Simulation summary

r2SCAN+U run on NaFe3(SO4)2(OH)6 (C2) finished: nearest neighbours (H–O) = 0.97 Å, nearest neighbours (S–O) = 1.47 Å, nearest neighbours (Fe–O) = 1.99 Å, nearest neighbours (Na–O) = 2.63 Å
r2SCAN run on tetragonal La4Ga (No. 114) finished: nearest neighbours (La–Ga) = 3.16 Å
r2SCAN run on Ti4MoC4N (R-3m) finished: nearest neighbours (Ti–C) = 2.14 Å, nearest neighbours (Ti–N) = 2.15 Å, nearest neighbours (Mo–C) = 2.17 Å
r2SCAN run on Mg3AgAu2 (P-3m1) finished: nearest neighbours (Mg–Au) = 2.78 Å, nearest neighbours (Mg–Ag) = 2.84 Å